Crystal	Space group	Case	Theory	Remark	Result
ilmenite-type zinc metastannate	R-3	substitutional nitrogen on the oxygen site	r²SCAN with HSE06 band edges	-	E_ZPL (hole capture, initial charge -1) 2.29 eV; reorganization energy for hole capture by the q = -1 defect 0.82 eV; mean phonon energy ħω for hole capture at q = -1 46 meV; Huang–Rhys factor (lower bound) for hole capture in the -1 charge state 17.9; classical barrier height Eb for nonradiative h⁺ capture at q = -1 0.66 eV; luminescence peak if a centre of charge -1 captures a hole radiatively 1.47 eV
FePt4	I4/m	(101) surface plane, outermost layer half a plane of Fe, subsurface Pt	r²SCAN	-	m_loc of the uppermost Fe sites 3.48 μ_B; m_loc of the uppermost Pt sites 0.31 μ_B
Cu2AlBSe4	I-4	interstitial H, in the growth that favours it most	r²SCAN with HSE06 band edges	-	midgap formation energy 1.15 eV
wurtzite AlN	P63mc	Zn on Al's site next to interstitial H	r²SCAN	-	metastable (0/−1) charge transition level above the VBM 4.57 eV; metastable (−1/−2) charge transition level above the VBM 2.40 eV
C9H10N4S2	P-1	O on N's site, site 2i at 0.39 0.29 0.87, in equilibrium with the phases into which the crystal would decompose	r²SCAN+rVV10 with HSE06 band edges	further charges may be stable	charge-state +1 formation energy (EF at the VB maximum) 0.94 eV; charge-state 0 formation energy (EF at the VB maximum) 2.96 eV; charge-state -1 formation energy (EF at the VB maximum) 4.99 eV
La4IrSe2S	P2/m	(001) surface, ending in 2 Se over La and, on the other side, ending in La over La and IrS	r²SCAN+rVV10	-	surface energy averaged over both terminations 1.37 J m⁻²; mean direction-averaged surface stress (tensile positive) -0.3 N/m
ScWN3	P21/m	substitutional magnesium on the scandium site, in equilibrium with the phases into which the crystal would decompose	r²SCAN with HSE06 band edges	further charges may be stable	charge-state +1 formation energy (EF at the VB maximum) 3.56 eV; charge-state 0 formation energy (EF at the VB maximum) 2.77 eV; charge-state -1 formation energy (EF at the VB maximum) 3.13 eV
CaSi(PO4)2	C2/m	(112) surface plane, outermost layer O, subsurface O and P, from the bulk band edges	HSE06	-	ionization energy 9.69 eV